Calculations on trigonal Ti2SnS3Se3 (P3m1) (under uniaxial strain of -1.5% in the [1-100] direction, other dimensions fixed) with LDA yield a density of states within about 0.2 eV of the Fermi energy of 0.194 states/eV per atom.
With SCAN0, we obtain for tetragonal Ti3Pt4Bi4 (I-42m) (biaxially strained by +2% in the (100) plane) a theoretical minimum direct band gap of 2.195 eV.
With r²SCAN, we obtain for trigonal Co4Pd3Ni3 (P3m1) (under uniaxial strain of +2% in the [11-20] direction, other dimensions fixed) a theoretical bandgap of 0.00 eV.
Calculations on tetragonal Al7PSb6 (I-4m2) with N12 yield a ΔH_f of -0.05 eV/atom.
Calculations on Rb2PdO2 (Immm) with MACE-MPA-0 (machine-learned potential) yield a ΔH_f of -1.05 eV/atom.
Calculations on triclinic Ga2TeSe2 (P1) (+2.4% biaxial (001) strain at constant perpendicular cell length) with GLLB-SC yield an electron effective mass m* of 0.19 m_0.
With PBEsol+DMFT, we obtain for hexagonal NaNi2Ga (P63/mmc) a largest screened d-shell local moment in the paramagnetic phase of 0.116 μ_B, a maximum equal-time d-shell moment of 0.970 μ_B and a m*/m_band of 1.487.
Calculations on monoclinic FeMn2Ni (P2/m) with r²SCAN yield a net magnetization of 2.13 μ_B/atom.
With HSE06+D3, we obtain for TiW2O8 (P-3m1) a theoretical bandgap of 3.96 eV.
Calculations on triclinic ScAu3O6 (P-1) with MACE-MPA-0+D3(BJ) (machine-learned potential) (remark: doubtful) yield a VRH shear modulus G of 28.12 GPa, an isotropic Young's modulus in the Voigt–Reuss–Hill (VRH) scheme of 76.71 GPa, an isotropic Poisson ratio (VRH) of 0.364, a longitudinal wave velocity of the polycrystalline aggregate of 3.876 km/s, a polycrystalline shear wave velocity of 1.793 km/s and a Debye temperature from elastic constants of 250.1 K.
With LDA, we obtain for hexagonal ZrIrSi (P-62m) (remark: doubtful: it includes the strain energy of another functional's geometry) a ΔH_f of -1.13 eV/atom.
Calculations on triclinic C8H6N2O2Te4 (P-1) with rVV10 yield an average volume per atom of 14.6 A^3/atom.